First-principles data

crystal & symmetry & functional & B_0 [GPa] \\
\hline
tetragonal Mn3Fe4 intermetallic & I4mm & MEAM (force field) & 156 \\